DFT results

* Y2ZrN3 (C2/m): the RPA on formation and cohesion (on r²SCAN's orbitals) (remark: from hcp Zr) formation energy by the RPA -1.91 eV per atom
* La₂Ni (C2/m): the RPA on formation and cohesion (on r²SCAN's orbitals) formation energy by the RPA -0.14 eV per atom